Simulation summary

We ran DFT (LDA) on Ba3 Hf3 P1 Sb5 (Cm) (remark: doubtful: it includes the strain energy of another functional's geometry) and found that its energy relative to the composition-weighted average of BaHfP2 and BaHfSb2 in their R-3m forms is 14.29 meV atom⁻¹.